Simulation summary

Within r²SCAN, SnGeO4 [Cmmm] is found to have a magnetic moment of 0.00 μB per atom.
TaV5C4 [C2/m] was studied in r²SCAN, where its magnetic moment equals 0.00 μB per atom.
Within r2SCAN+rVV10, CdI2-type MgI2 is found to have a magnetic moment of 0.00 μB per atom.
Ag2CdSiS4 [Pc] was studied in r2SCAN+rVV10, where its magnetic moment equals 0.00 μB per atom.